{"compound": "WSSe", "system": "sheet, two layers, parallel, S over Se", "method": "PBE+D3(BJ)", "remark": "doubtful", "EA [eV]": 3.27}
{"compound": "WSTe", "system": "two-dimensional crystal, 2L, θ = 180°, S atop Te", "method": "GGA-PBE", "remark": "doubtful", "EA [eV]": 2.99}
{"compound": "ordered In0.5Ga0.5Se", "system": "two-dimensional crystal, double layer, 180° relative rotation, Se facing a hollow of the other layer", "method": "PBE+D3(BJ)", "remark": "doubtful", "EA [eV]": 4.36}
{"compound": "BiSbTe3", "system": "two-dimensional crystal", "method": "PBE+D3", "EA [eV]": 4.37}
{"compound": "InGaSeTe", "system": "two-dimensional crystal", "method": "optB88-vdW", "remark": "doubtful", "EA [eV]": 4.50}
{"compound": "MoTe2", "system": "sheet, two layers, parallel, Te over Te", "method": "rev-vdW-DF2", "EA [eV]": 4.01}
{"compound": "HfS2", "system": "two-dimensional crystal", "method": "HSE06@PBE", "EA [eV]": 4.76}
{"compound": "MnBi2Te4", "system": "two-dimensional crystal", "method": "PBE+rVV10L+U", "EA [eV]": 3.97}
{"compound": "MoSeTe", "system": "sheet, two layers, turned 180°, Te over Mo", "method": "HSE06", "remark": "doubtful", "EA [eV]": 4.69}
{"compound": "PbSe", "system": "two-dimensional crystal, double layer, 180° relative rotation, Pb facing a hollow of the other layer", "method": "rVV10", "remark": "doubtful", "EA [eV]": 5.78}
{"compound": "InGaS2", "system": "sheet", "method": "rVV10", "remark": "doubtful", "EA [eV]": 4.71}
{"compound": "Bi2S3", "system": "sheet", "method": "r2SCAN+D3(BJ)", "EA [eV]": 5.19}
{"compound": "MoS2", "system": "two-dimensional crystal, double layer, 180° relative rotation, S facing a hollow of the other layer", "method": "HSE06", "EA [eV]": 4.12}
{"compound": "WSeTe", "system": "two-dimensional crystal, bilayer, parallel stacking, Se over W", "method": "HSE06@PBE", "remark": "doubtful", "EA [eV]": 2.88}
{"compound": "GeBrI", "system": "two-dimensional crystal, 2L, θ = 180°, I atop Br", "method": "LDA", "remark": "doubtful", "EA [eV]": 4.92}
{"compound": "PtSSe", "system": "two-dimensional crystal", "method": "LDA", "remark": "doubtful", "EA [eV]": 5.09}